Simulation summary

scalar-relativistic MP2 predicts that the Si–Sb pair (neutral atoms, isolated) (energy: CM frame, scattering: classical, potential: repulsive part, state: lowest found) (remark: not checked against measurements) has a transport cross section at 100 eV of 4.00 Å², a transport cross section at 300 eV of 2.40 Å² and a transport cross section at 1000 eV of 1.25 Å².
scalar-relativistic MP2 gives the Cl–Ba pair (neutral atoms, isolated) (energy: CM frame, scattering: classical, potential: repulsive part, state: lowest found) (remark: not checked against measurements) a transport cross section at 100 eV of 4.96 Å², a transport cross section at 300 eV of 2.92 Å², a transport cross section at 1000 eV of 1.42 Å² and a transport cross section at 3000 eV of 0.683 Å².
scalar-relativistic LDA gives the B–Mo pair (neutral atoms, isolated) (energy: CM frame, scattering: classical, potential: repulsive part, state: lowest found) (remark: not checked against measurements) a transport cross section at 100 eV of 2.30 Å², a transport cross section at 300 eV of 1.33 Å², a transport cross section at 1000 eV of 0.606 Å² and a transport cross section at 3000 eV of 0.259 Å².
scalar-relativistic r2SCAN predicts that the N–Cu pair (neutral atoms, isolated) (energy: CM frame, scattering: classical, potential: repulsive part, state: lowest found) (remark: not checked against measurements) has a transport cross section at 100 eV of 2.01 Å², a transport cross section at 300 eV of 1.14 Å², a transport cross section at 1000 eV of 0.567 Å² and a transport cross section at 3000 eV of 0.243 Å².
scalar-relativistic ωB97M-V gives the Ga–Re pair (neutral atoms, isolated) (energy: CM frame, scattering: classical, potential: repulsive part, state: lowest found) (remark: not checked against measurements) a transport cross section at 100 eV of 4.54 Å², a transport cross section at 300 eV of 2.89 Å², a transport cross section at 1000 eV of 1.65 Å² and a transport cross section at 3000 eV of 0.931 Å².
scalar-relativistic LDA predicts that the Nb–Hf pair (neutral atoms, isolated) (energy: CM frame, scattering: classical, potential: repulsive part, state: lowest found) (remark: not checked against measurements) has a transport cross section at 100 eV of 4.67 Å², a transport cross section at 300 eV of 3.14 Å², a transport cross section at 1000 eV of 1.85 Å² and a transport cross section at 3000 eV of 1.04 Å².
scalar-relativistic LDA predicts that the Rb–Ir pair (neutral atoms, isolated) (energy: CM frame, scattering: classical, potential: repulsive part, state: lowest found) (remark: not checked against measurements) has a transport cross section at 100 eV of 4.86 Å², a transport cross section at 300 eV of 3.24 Å², a transport cross section at 1000 eV of 1.88 Å² and a transport cross section at 3000 eV of 1.04 Å².
scalar-relativistic PBE0 gives the Cl–Fe pair (neutral atoms, isolated) (energy: CM frame, scattering: classical, potential: repulsive part, state: lowest found) (remark: not checked against measurements) a transport cross section at 100 eV of 2.99 Å², a transport cross section at 300 eV of 1.79 Å², a transport cross section at 1000 eV of 0.926 Å² and a transport cross section at 3000 eV of 0.434 Å².
scalar-relativistic ωB97M-V gives the Co–Kr pair (neutral atoms, isolated) (energy: CM frame, scattering: classical, potential: repulsive part, state: lowest found) (remark: not checked against measurements) a transport cross section at 100 eV of 3.77 Å², a transport cross section at 300 eV of 2.36 Å², a transport cross section at 1000 eV of 1.31 Å² and a transport cross section at 3000 eV of 0.663 Å².
scalar-relativistic PBE0 predicts that the N–Sn pair (neutral atoms, isolated) (energy: CM frame, scattering: classical, potential: repulsive part, state: lowest found) (remark: not checked against measurements) has a transport cross section at 100 eV of 2.92 Å², a transport cross section at 300 eV of 1.69 Å², a transport cross section at 1000 eV of 0.828 Å² and a transport cross section at 3000 eV of 0.368 Å².
scalar-relativistic r2SCAN predicts that the Sb–Bi pair (neutral atoms, isolated) (energy: CM frame, scattering: classical, potential: repulsive part, state: lowest found) (remark: not checked against measurements) has a transport cross section at 100 eV of 6.11 Å², a transport cross section at 300 eV of 4.03 Å², a transport cross section at 1000 eV of 2.35 Å² and a transport cross section at 3000 eV of 1.31 Å².
scalar-relativistic PBE0 predicts that an isolated pair of neutral V and Tc atoms (lowest electronic state found, classical scattering by the repulsive part of the potential, by centre-of-mass energy) (remark: not checked against measurements) has a transport cross section at 100 eV of 3.49 Å², a transport cross section at 300 eV of 2.31 Å², a transport cross section at 1000 eV of 1.34 Å² and a transport cross section at 3000 eV of 0.688 Å².
scalar-relativistic r2SCAN predicts that an isolated pair of neutral P and S atoms (lowest electronic state found, classical scattering by the repulsive part of the potential, by centre-of-mass energy) (remark: not checked against measurements) has a transport cross section at 100 eV of 3.12 Å², a transport cross section at 300 eV of 1.68 Å², a transport cross section at 1000 eV of 0.749 Å² and a transport cross section at 3000 eV of 0.312 Å².
scalar-relativistic LDA predicts that the Co–Ir pair (neutral atoms, isolated) (energy: CM frame, scattering: classical, potential: repulsive part, state: lowest found) (remark: not checked against measurements) has a transport cross section at 100 eV of 3.98 Å², a transport cross section at 300 eV of 2.66 Å², a transport cross section at 1000 eV of 1.57 Å² and a transport cross section at 3000 eV of 0.887 Å².
scalar-relativistic LDA predicts that an isolated pair of neutral Be and Ti atoms (lowest electronic state found, classical scattering by the repulsive part of the potential, by centre-of-mass energy) (remark: not checked against measurements) has a transport cross section at 100 eV of 1.73 Å², a transport cross section at 300 eV of 0.890 Å², a transport cross section at 1000 eV of 0.357 Å² and a transport cross section at 3000 eV of 0.135 Å².
scalar-relativistic CCSD(T) predicts that the Ni–W pair (neutral atoms, isolated) (energy: CM frame, scattering: classical, potential: repulsive part, state: lowest found) (remark: not checked against measurements; less sure, as one determinant describes the pair poorly) has a transport cross section at 100 eV of 3.97 Å² and a transport cross section at 300 eV of 2.64 Å².
scalar-relativistic MP2 predicts that the Ru–Sb pair (neutral atoms, isolated) (energy: CM frame, scattering: classical, potential: repulsive part, state: lowest found) (remark: not checked against measurements) has a transport cross section at 100 eV of 5.31 Å².
scalar-relativistic PBE0 predicts that the Al–Ge pair (neutral atoms, isolated) (energy: CM frame, scattering: classical, potential: repulsive part, state: lowest found) (remark: not checked against measurements) has a transport cross section at 100 eV of 3.10 Å², a transport cross section at 300 eV of 1.80 Å², a transport cross section at 1000 eV of 0.904 Å² and a transport cross section at 3000 eV of 0.416 Å².
scalar-relativistic ωB97M-V gives the Be–Mo pair (neutral atoms, isolated) (energy: CM frame, scattering: classical, potential: repulsive part, state: lowest found) (remark: not checked against measurements) a transport cross section at 100 eV of 2.20 Å², a transport cross section at 300 eV of 1.20 Å², a transport cross section at 1000 eV of 0.532 Å² and a transport cross section at 3000 eV of 0.216 Å².
scalar-relativistic PBE0 gives the Na–Mg pair (neutral atoms, isolated) (energy: CM frame, scattering: classical, potential: repulsive part, state: lowest found) (remark: not checked against measurements) a transport cross section at 100 eV of 2.31 Å², a transport cross section at 300 eV of 1.26 Å², a transport cross section at 1000 eV of 0.498 Å² and a transport cross section at 3000 eV of 0.199 Å².
scalar-relativistic CCSD(T) gives the F–Mn pair (neutral atoms, isolated) (energy: CM frame, scattering: classical, potential: repulsive part, state: lowest found) (remark: not checked against measurements) a transport cross section at 100 eV of 2.20 Å², a transport cross section at 300 eV of 1.24 Å², a transport cross section at 1000 eV of 0.619 Å² and a transport cross section at 3000 eV of 0.271 Å².
scalar-relativistic MP2 predicts that the Rh–Pd pair (neutral atoms, isolated) (energy: CM frame, scattering: classical, potential: repulsive part, state: lowest found) (remark: not checked against measurements; less sure, as one determinant describes the pair poorly) has a transport cross section at 100 eV of 4.72 Å², a transport cross section at 300 eV of 3.10 Å², a transport cross section at 1000 eV of 1.82 Å² and a transport cross section at 3000 eV of 1.01 Å².
scalar-relativistic MP2 gives an isolated pair of neutral O and Y atoms (lowest electronic state found, classical scattering by the repulsive part of the potential, by centre-of-mass energy) (remark: not checked against measurements) a transport cross section at 100 eV of 2.57 Å², a transport cross section at 300 eV of 1.60 Å² and a transport cross section at 1000 eV of 0.780 Å².
scalar-relativistic ωB97M-V predicts that the Cl–Rb pair (neutral atoms, isolated) (energy: CM frame, scattering: classical, potential: repulsive part, state: lowest found) (remark: not checked against measurements) has a transport cross section at 100 eV of 4.25 Å², a transport cross section at 300 eV of 2.46 Å², a transport cross section at 1000 eV of 1.16 Å² and a transport cross section at 3000 eV of 0.553 Å².
scalar-relativistic PBE0 predicts that an isolated pair of neutral As and Re atoms (lowest electronic state found, classical scattering by the repulsive part of the potential, by centre-of-mass energy) (remark: not checked against measurements) has a transport cross section at 100 eV of 4.72 Å², a transport cross section at 300 eV of 3.02 Å², a transport cross section at 1000 eV of 1.71 Å² and a transport cross section at 3000 eV of 0.959 Å².
scalar-relativistic r2SCAN predicts that an isolated pair of neutral C and S atoms (lowest electronic state found, classical scattering by the repulsive part of the potential, by centre-of-mass energy) (remark: not checked against measurements) has a transport cross section at 100 eV of 1.97 Å², a transport cross section at 300 eV of 1.00 Å² and a transport cross section at 1000 eV of 0.407 Å².
scalar-relativistic LDA predicts that an isolated pair of neutral He and Ba atoms (lowest electronic state found, classical scattering by the repulsive part of the potential, by centre-of-mass energy) (remark: not checked against measurements) has a transport cross section at 100 eV of 2.02 Å², a transport cross section at 300 eV of 1.00 Å², a transport cross section at 1000 eV of 0.393 Å² and a transport cross section at 3000 eV of 0.147 Å².
scalar-relativistic Hartree-Fock gives the Kr–Sn pair (neutral atoms, isolated) (energy: CM frame, scattering: classical, potential: repulsive part, state: lowest found) (remark: not checked against measurements) a transport cross section at 100 eV of 5.31 Å², a transport cross section at 300 eV of 3.24 Å², a transport cross section at 1000 eV of 1.79 Å² and a transport cross section at 3000 eV of 0.934 Å².
scalar-relativistic CCSD(T) predicts that the F–Y pair (neutral atoms, isolated) (energy: CM frame, scattering: classical, potential: repulsive part, state: lowest found) (remark: not checked against measurements) has a transport cross section at 100 eV of 2.74 Å², a transport cross section at 300 eV of 1.67 Å², a transport cross section at 1000 eV of 0.835 Å² and a transport cross section at 3000 eV of 0.375 Å².
scalar-relativistic PBE0 gives the Cd–Au pair (neutral atoms, isolated) (energy: CM frame, scattering: classical, potential: repulsive part, state: lowest found) (remark: not checked against measurements) a transport cross section at 100 eV of 5.73 Å², a transport cross section at 300 eV of 3.74 Å², a transport cross section at 1000 eV of 2.14 Å² and a transport cross section at 3000 eV of 1.21 Å².
scalar-relativistic ωB97M-V gives the He–Ar pair (neutral atoms, isolated) (energy: CM frame, scattering: classical, potential: repulsive part, state: lowest found) (remark: the same calculation in r2SCAN missed its lab check on noble gases' repulsion below 80 eV) a transport cross section at 100 eV of 1.28 Å², a transport cross section at 300 eV of 0.565 Å², a transport cross section at 1000 eV of 0.190 Å² and a transport cross section at 3000 eV of 0.0552 Å².
scalar-relativistic r2SCAN predicts that the Mn–Ga pair (neutral atoms, isolated) (energy: CM frame, scattering: classical, potential: repulsive part, state: lowest found) (remark: not checked against measurements) has a transport cross section at 100 eV of 3.58 Å², a transport cross section at 300 eV of 2.17 Å², a transport cross section at 1000 eV of 1.12 Å² and a transport cross section at 3000 eV of 0.578 Å².